{"compound": "the gas-phase ion-pair formation e⁻ + GeF(OH) → Ge(OH)⁺ + F⁻ + e⁻", "method": "PBE0-D3(BJ)//ωB97X-D3(BJ)", "remark": "not checked against measurements", "thermochemical threshold energy at 0 K [eV]": 9.22}
{"compound": "ZrCl4 + AlH(CH3)2 → ZrHCl3 + Al(CH3)2Cl (gas-phase ligand exchange)", "method": "collision-limit rate theory on PBE0-D3(BJ)//ωB97X-D3(BJ)", "remark": "not checked against measurements; no saddle was found, and the real rate may be far lower", "log10 of an upper bound on the rate constant in cm³ molecule⁻¹ s⁻¹ (100 °C, high-pressure limit)": -12.8, "log10 of an upper bound on the rate constant in cm³ molecule⁻¹ s⁻¹ (200 °C, high-pressure limit)": -11.9, "log10 of an upper bound on the rate constant in cm³ molecule⁻¹ s⁻¹ (300 °C, high-pressure limit)": -11.3, "log10 of an upper bound on the rate constant in cm³ molecule⁻¹ s⁻¹ (400 °C, high-pressure limit)": -10.8}
{"compound": "breaking of the Si-N bond by OH⁻(aq) in SiN_x modeled as the cluster Si(NH2)2(OH)-NHSiH3", "system": "associative attack at 1 molar etchant, with 3 more water molecules included explicitly", "method": "DLPNO-CCSD(T)/CBS//B3LYP-D4 plus ωB97M-V/SMD solvation", "remark": "this method missed its lab check; in ωB97M-V/SMD it lies below a neighboring minimum, so is no barrier from that side", "Gibbs energy of the third transition state relative to the separated reactants (Si-N breaks, 25 °C) [kJ/mol]": 56.6}
{"compound": "the gas-phase reaction AlCl2(NH2) → AlCl2 + NH2", "method": "a collision-limit estimate on r²SCAN-D4//PBE0-D3(BJ)", "remark": "not checked against measurements", "log10 of an upper bound on the high-pressure rate constant in s⁻¹ (200 °C)": -28.4, "log10 of an upper bound on the high-pressure rate constant in s⁻¹ (300 °C)": -20.3, "log10 of an upper bound on the high-pressure rate constant in s⁻¹ (400 °C)": -14.6}
{"compound": "4H-SiC", "space_group": "P6_3mc, #186", "system": "substitutional Ru impurity at the C site, 4H polytype, quasi-cubic C site, charge q = 0, defect density 1 × 10²⁰ cm⁻³, T = 300 K, within the RTA", "method": "HSE06 (partly with r²SCAN force constants) + T-matrix and Boltzmann transport", "remark": "the same calculation in r2SCAN missed its lab check; from a small supercell, whose images affect the defect strongly; rough, as it relaxed to another structure than r2SCAN's; that move may be an artifact of one k-point", "phonon frequency (below which 50% of the heat is carried) [THz]": 2.1, "phonon mean free path (below which 50% of the heat is carried) [nm]": 1500}
{"compound": "amorphous InGaZnO_x (In/Ga/Zn molar ratio 3/1/1)", "system": "O atom (bonded to 4 In; 2.63 Å from the defect) at interstitial H (charge +1; as a hydroxyl; nearest metals Ga at 2.5 Å, Zn at 2.6 Å, In at 2.7 Å, In at 2.9 Å and In at 3.1 Å)", "method": "r²SCAN", "remark": "such values missed their lab check; a learned potential made the glass", "quadrupole coupling C_Q of ¹⁷O [MHz]": 1.95, "field-gradient asymmetry η": 0.86}
{"compound": "5-layer stack of BN in Ab Bc Ca Ab Ba stacking", "system": "site letters run upward through the stack, cations lowercase and anions uppercase", "method": "rev-vdW-DF2", "remark": "not checked against measurements", "valence band maximum relative to the vacuum above [eV]": -5.617, "conduction band minimum relative to the vacuum above [eV]": -1.752}
{"compound": "bare Mo(110) surface", "system": "reaction Ru(EtCp)2 → C14H17Ru* + H* (by C-H scission; Ru(EtCp)2 = bis(ethylcyclopentadienyl)ruthenium) at a full inhibitor layer of butylphosphonic acid (bound by BuPO3H2 → PC4H10O3* + ½ H2; 5.9 per nm²), less one molecule per cell,, surface cell area 1.54 nm², p = 10 Pa", "method": "transition-state theory on rev-vdW-DF2//r²SCAN+rVV10", "remark": "not checked against measurements; a structure isn't fully relaxed; from a constrained structure, not a true saddle; the reference layer relaxed to a lower form; with estimated vibrations", "Arrhenius activation energy of the reaction from the adsorbed state (250 °C) [eV]": 4.25, "log10 of the rate constant of the reaction from the adsorbed state in s⁻¹ (250 °C)": -28.1, "log10 of the reaction probability per collision (250 °C)": -41.9}
{"compound": "Al(C2H5)3Cl* + TiCl3* ⟶ Al(C2H5)2Cl* + Ti(C2H5)Cl3* step at the Al-terminated γ-TiAl (110) slab", "method": "harmonic transition-state theory on RPBE//rev-vdW-DF2", "remark": "may include the slab's own magnetism; the barrier may be too low, as DFT didn't follow the whole path", "log10 of the forward rate constant in s⁻¹ (200 °C, per site at unit coverages)": 5.0, "log10 of the forward rate constant in s⁻¹ (300 °C, per site at unit coverages)": 6.3, "log10 of the forward rate constant in s⁻¹ (400 °C, per site at unit coverages)": 7.3}
{"compound": "wurtzite GaN", "space_group": "P6_3mc, #186", "system": "substitutional K impurity at the Ga site, net spin moment: 2 μB for charge 0, 1 μB for charge -1", "method": "HISS", "remark": "the spin is unsure", "mass-weighted displacement ΔQ between the charge states (0/-1) [amu^½ Å]": 2.15, "largest displacement of an atom between the charge states (0/-1) [Å]": 0.16}
{"compound": "otherwise H-passivated Si(110) surface", "system": "reaction Si2Cl6(g) → SiCl3* + SiCl3* (dissociative adsorption) at two bonded surface atoms (bare Si and bare Si), in-plane supercell area of 1.25 nm²", "method": "r²SCAN+rVV10", "remark": "its k-points omit Γ, so the gap may be too wide", "highest occupied level of the slab (before the step, relative to vacuum) [eV]": -5.14, "lowest unoccupied level of the slab (before the step, relative to vacuum) [eV]": -4.16, "highest occupied level of the slab (after the step, with any gaseous product gone, relative to vacuum) [eV]": -5.80, "lowest unoccupied level of the slab (after the step, with any gaseous product gone, relative to vacuum) [eV]": -3.76}
{"compound": "amorphous In-Zn mixed oxide with a molar In-to-Zn ratio of 1:2", "system": "Zn atom (bonded to 4 O; 3.92 Å from the defect) at interstitial H (charge -1; as H on metal; nearest metals Zn at 1.7 Å, Zn at 1.8 Å, In at 2.1 Å, Zn at 3.1 Å and Zn at 3.7 Å)", "method": "HSE06 on r²SCAN geometries", "remark": "such values missed their lab check; a learned potential made the glass; usually not the lowest form at this charge", "quadrupole coupling C_Q of ⁶⁷Zn [MHz]": -11.9}
{"compound": "freestanding (100)-oriented monoclinic ZrO2 (P21/c) thin film with a thickness of 6 cation layers", "system": "3 H2O(ads) per side per cell, cell area 28 Å²", "method": "PBEsol on r²SCAN+rVV10 geometries", "remark": "not checked against measurements; some molecules are loosely bound and turn easily; sensitive to the arrangement of H", "magnitude of the difference between its faces' vacuum levels [eV]": 0.02}
{"compound": "InGaZnO4", "space_group": "P2/m, #10", "system": "Al–vacancy complex (Al_Ga–V_Zn), Ga and Zn ordered in rows, charge -1, spin 1/2, about C1 symmetry, nucleus: Ga with 4 O at 1.83 to 1.89 Å, 2.39 Å from the atom with the most spin", "method": "HSE06", "remark": "this charge is never the stable one", "quadrupole coupling eQVzz/h of ⁶⁹Ga [MHz]": -20.3, "field-gradient asymmetry η": 0.68, "net spin on the atom (in its Voronoi cell) [electrons]": -0.005, "net s spin on the atom (in its PAW sphere) [electrons]": -0.003, "net p spin on the atom (in its PAW sphere) [electrons]": -0.005, "net d spin on the atom (in its PAW sphere) [electrons]": 0.002}
{"compound": "strained Si0.5Ge0.5(001)-(2×1):H, lattice-matched in plane to Si (−2.0%), with the reaction site excluded from the H coverage", "system": "reaction Cl* + H* → HCl(g) (recombinative desorption) at neighbouring atoms of two dimers in one row (Si-Cl and Si-H), A = 2.36 nm² per surface cell", "method": "transition-state theory on RPBE//r²SCAN+rVV10", "remark": "r2SCAN+rVV10 missed its lab check on barriers; a lower path may exist; one random arrangement of the alloy; the products lie above the transition state; the saddle may be that of another motion", "log10 of the rate constant of crossing the barrier in s⁻¹ (400 °C)": -6.1, "log10 of the rate constant of crossing the barrier in s⁻¹ (600 °C)": -1.5, "log10 of the rate constant of crossing the barrier in s⁻¹ (800 °C)": 1.3, "log10 of the rate constant of crossing the barrier in s⁻¹ (1000 °C)": 3.3}
{"compound": "gaseous CoFCl", "system": "name: chlorofluorocobalt", "method": "binary-encounter-Bethe (BEB) theory on Hartree-Fock orbitals with an ωB97M-V threshold", "remark": "not checked against measurements; Hartree-Fock's electronic state may differ from DFT's", "total electron-impact ionization cross section at 12 eV [Å²]": 0.191, "total electron-impact ionization cross section at 15 eV [Å²]": 0.919, "total electron-impact ionization cross section at 20 eV [Å²]": 2.37, "total electron-impact ionization cross section at 30 eV [Å²]": 4.51, "total electron-impact ionization cross section at 50 eV [Å²]": 6.44, "total electron-impact ionization cross section at 70 eV [Å²]": 7.02}